At the r2SCAN level, Hf2Zr3C2N3(110) (I4/mmm) (6.9 Å thick) shows an avg. NN distance rNN of 2.236 angstrom, a film thickness t from the outermost nuclear positions of 4.674 angstrom and a minimum atomic pair distance r_min of 2.176 angstrom. According to PET-OMat-S (machine-learned potential), Sb substituting for Ca in CaCu3O4 (Cmmm) (1 in 4) has a substitution energy of 4.34 eV.